Simulation summary

[optB88-vdW] CuPdScY in F-43m: N(E) within ~0.2 eV of EF = 0.746 states/eV per atom, Fermi velocity averaged over the Fermi surface = 4.668 10⁵ m/s
[r²SCAN+rVV10] RbGeP in R3m: E_form = -0.34 eV per atom
[MS-B86bl] InY3O in Pm-3m: cell volume per atom = 22.0 Å^3/atom
[SevenNet-l3i5 (machine-learned potential)] Ag3CuTi2 in P-6m2, +1.5% (11-20) biaxial strain, out-of-plane dimension fixed (remark: without LO-TO splitting): highest phonon wavenumber at q = 0 (without LO–TO splitting) = 194 cm⁻¹
[DFT (LDA)] Zr2CN4 in P-3m1: compression modulus = 182 GPa
[r²SCAN+D3(BJ)] Sb4AlN5 in R3m: cell volume per atom = 18.2 Å^3/atom
[DFT-PBEsol] ZrHfGe2O8 in I-4: cell volume per atom = 10.3 Å^3/atom
[DFT (LDA)] IrNiMg2 in Fm-3m: cell volume per atom = 13.7 Å^3/atom
[DFT-PBEsol] TiNb3TaN5 in P3m1: ρ(300 K) = 36.5 μΩ cm
[DFT-r2SCAN] Cd3STe2 in Imm2: cell volume per atom = 31.6 Å^3/atom
[DFT-r2SCAN] Cu3TaS3Te in R3m, +3.38% shear strain between [0001] and [1-100] (remark: without LO-TO splitting): highest phonon wavenumber at q = 0 (without LO–TO splitting) = 417 cm⁻¹
[HSEsol] ZnSr2Si in Amm2 (remark: without LO-TO splitting): highest phonon wavenumber at q = 0 (without LO–TO splitting) = 259 cm⁻¹
[DFT-HSE06] SnCu2Ti in P4/mmm: E_form = -0.14 eV per atom
[DFT-HSE06] Al4N2PAs in I-4: theoretical VBM–CBM gap = 1.96 eV
[DFT-PBEsol] ordered Mg0.75Hg0.25O in P-6m2: cell volume per atom = 13.0 Å^3/atom
[WC] RbCs2AsF6 in Fm-3m (remark: without LO-TO splitting): highest phonon wavenumber at q = 0 (without LO–TO splitting) = 461 cm⁻¹
[HSEsol+SOC] SrCaCdTeO6 in Cm, on the lattice of SrCaMgTeO6: theoretical minimum direct band gap = 4.344 eV
[DFT-HSE06] Ga7N3Sb2As2 in P1: mass per unit volume = 6.002 g/cm³, average distance from each atom to its closest neighbor = 2.170 Å, lattice constant a = 6.422 Å, b lattice parameter = 6.451 Å, unit-cell parameter c = 6.456 Å, mean bond length at the As site for 4-fold coordination = 2.462 Å
[DFT-HSE06] CuPtMg2 in Fm-3m: N(E) within ~0.2 eV of EF = 0.270 states/eV per atom, Fermi velocity averaged over the Fermi surface = 11.98 10⁵ m/s
[mBJ] caesium silver bismuth chloride double perovskite in Fm-3m: hole effective mass mh* harmonically averaged over directions = 0.503 m_e
[PET-OMAD-S (machine-learned potential)] SnAgAuBaGe in C2: cell volume per atom = 23.9 Å^3/atom
[HLE16] In2Te5 in I4/m: theoretical VBM–CBM gap = 1.55 eV
[DFT-PBEsol] AlMgAsO in Pca2_1: cell volume per atom = 16.5 Å^3/atom
[DFT-PBEsol] FeMn5 in P-62m: E_form = -0.05 eV per atom